{"compound": "amorphous Ga-Zn oxide (Ga:Zn = 1:1)", "system": "O atom (bonded to 2 Ga and 1 Zn at 1.82 to 2.00 Å), defect-free, quenched sample 7", "method": "LAK on r²SCAN geometries", "remark": "such values missed their lab check; a learned potential made the glass; the sign means little, as η is near 1", "¹⁷O NMR quadrupolar coupling parameter C_Q [MHz]": -4.05}
{"compound": "amorphous In-Zn oxide (In:Zn = 1:3)", "system": "O atom (bonded to 1 In and 3 Zn at 1.98 to 2.13 Å), defect-free, quenched sample 5", "method": "r²SCAN with semicore states", "remark": "such values missed their lab check; a learned potential made the glass", "¹⁷O NMR quadrupolar coupling parameter C_Q [MHz]": -3.69}
{"compound": "amorphous phase of In-Ga-Zn-O with 2:3:1 cation stoichiometry", "system": "O atom (neighbours Ga at 1.84 Å (which has 4 O), Ga at 1.91 Å (5 O), In at 2.37 Å (5 O), In at 2.39 Å (6 O); 3.91 Å from the defect) at an O vacancy holding one H (charge -1; as H on metal; the missing O was bonded to 2 In, 1 Ga and 1 Zn; nearest metals In at 1.7 Å, Zn at 2.2 Å, Ga at 2.3 Å, In at 3.1 Å and Ga at 3.4 Å)", "method": "LAK on r²SCAN geometries", "remark": "such values missed their lab check; a learned potential made the glass; it may ionize in a larger cell; metals trap two of the electrons, and in HSE06 such forms are almost never as stable as charge +1", "¹⁷O NMR quadrupolar coupling parameter C_Q [MHz]": 2.45, "quadrupole asymmetry parameter η": 0.44}
{"compound": "a-InGaZnO4 model prepared by cooling at 270 K/ps", "system": "O atom (bonded to 2 In and 1 Zn; 2.28 Å from the defect) at an O vacancy with one H 4.6 Å away (charge +1; as H on metal; the missing O was bonded to 1 In and 3 Zn; the metals nearest to the vacant site are Zn at 1.9 Å, Zn at 2.3 Å, In at 2.6 Å, Zn at 2.9 Å and Ga at 3.2 Å)", "method": "r²SCAN", "remark": "such values missed their lab check; a learned potential made the glass; includes a lasting rearrangement of the glass", "¹⁷O NMR quadrupolar coupling parameter C_Q [MHz]": 5.75, "quadrupole asymmetry parameter η": 0.37}